First-principles data

phonons alone in PBEsol, at 300 K predicts that Mg2RhPd (Fm-3m) has an electron mean free path λ (300 K) of 39.2 nm. DFT-r2SCAN gives Ga$_{3}$Ni$_{2}$Li (P6/mmm, no. 191) a calculated density of 6.21 g/cm3, an energy relative to competing phases of 156 meV per atom, a cohesive energy of 3.49 eV/atom and an electronic density of states at the Fermi level N(E$_{F}$) of 0.34 per eV per atom. DFT-r2SCAN predicts that BiPd (Cmcm, no. 63) has an E$_{form}$ of -0.25 eV/atom. DFT-r2SCAN predicts that Sc$_{4}$NaP$_{4}$ (I4/mmm, no. 139) has a calculated density of 2.84 g/cm3, a cohesive energy of 4.84 eV/atom and an electronic density of states at the Fermi level N(E$_{F}$) of 0.334 per eV per atom. DFT-r2SCAN gives RhBa$_{2}$SbO$_{6}$ (Fm$\bar{3}$m, no. 225) a magnetization M of 0.00 μ_B/atom. DFT-HSE06 predicts that Ca3Sc2Si3O12 (Ia-3d) has a computed lowest direct bandgap of 6.04 eV. r²SCAN+rVV10 predicts that strontium fluorosilicate (R$\bar{3}$m, no. 166) has a min. optical phonon freq. of -37 cm^-1 and a top of the phonon spectrum at Γ with the LO–TO correction applied of 846 cm^-1. DFT-r2SCAN predicts that Bi$_{2}$La$_{3}$SbTe$_{2}$ (I4/mmm, no. 139) has a magnetization M of 0.00 μ_B/atom. DFT-HSE06 predicts that CdSbAsO$_{6}$ (P312, no. 149) has a computed band gap of 3.65 eV. DFT-HSE06 predicts that GaBaSbO (P6$_{3}$mc, no. 186) has a computed lowest direct bandgap of 1.61 eV and a computed band-gap energy (incl. SOC) of 1.39 eV. DFT-r2SCAN gives Na7CdPb (F222) a computed band gap of 0.00 eV. r²SCAN, from the optical spectrum predicts that Cu$_{3}$LiS$_{8}$ (C2/m, no. 12) has an intraband plasma energy ħω_p of 4.27 eV. r²SCAN+rVV10 gives KI$_{3}$Cl$_{2}$ (C2, no. 5) a magnetization M of 0.00 μ_B/atom. linear response in PBEsol gives ZnMo$_{3}$ (Pm$\bar{3}$n, no. 223) a total EPC strength of 0.65. DFT-r2SCAN gives AlPdMgLi (R$\bar{3}$m, no. 166) an E$_{form}$ of -0.57 eV/atom. DFT-r2SCAN predicts that CdSr$_{6}$H$_{12}$Br$_{2}$ (P$\bar{3}$, no. 147) has a calculated density of 4.05 g/cm3 and a cohesive energy of 2.84 eV/atom. DFT-r2SCAN gives Au$_{2}$BaO$_{4}$ (I4$_{1}$/a, no. 88) a static k value of 10.1. r²SCAN+rVV10 gives BaPd2P2 (P4/mmm) a solar absorptance of a flat surface of 53 %, a plasmonic quality factor −ε$_{1}$/ε$_{2}$ at 633 nm of 0.00, a reflectance R at λ = 633 nm of 33 %, a T$_{vis}$ (daylight, 10 nm thick film) of 49 %, a polarization contrast in reflectance at 633 nm of 8 points and an intermediate-to-maximum principal plasma frequency ratio of 1. DFT-HSE06 predicts that SnBaS$_{2}$ (P2$_{1}$/c, no. 14) has a computed band gap of 2.54 eV. Experiment gives it a band gap of 2.4 eV (monoclinic). DFT-r2SCAN gives Nb$_{3}$Hg$_{3}$O$_{9}$Se (I$\bar{4}$2d, no. 122) a computed band gap of 1.29 eV. DFT-HSE06 predicts that K$_{2}$CaTe$_{2}$O$_{6}$ (R$\bar{3}$m, no. 166) has a computed lowest direct bandgap of 4.93 eV. r²SCAN+rVV10 predicts that NiMo$_{3}$B$_{3}$ (Cmcm, no. 63) has a max. eigenvalue of the ω$_{p}$ tensor of 3.97 eV and a largest plasma frequency divided by the smallest of 1.13. optB86b-vdW gives PdMgS$_{2}$Cl$_{2}$ (P$\bar{3}$m1, no. 164) a magnetization M of 0.00 μ_B/atom. the Bethe-Salpeter equation (on r²SCAN's bands) predicts that germanium oxide (P4$_{1}$2$_{1}$2, no. 92) has a total oscillator strength per unit volume of the lowest-energy bright exciton of 2.44 per nm³, a singlet–triplet energy gap ΔE$_{ST}$ of 272.7 meV, a BSE-calculated electron–hole binding energy of the lowest-lying spin-singlet exciton of 0.761 eV and an energy separation from S$_{1}$ to the first bright excitonic state of 470 meV.